With r2SCAN, we obtain for tetragonal Mn₄WN₅ in I-4 a net magnetization of 0.00 Bohr magnetons per atom.